{"formula": "TiOCl", "sg": "Pmmn, #59", "xc": "rVV10", "density of states within about 0.2 eV of the Fermi level [states/eV per atom]": 0.572}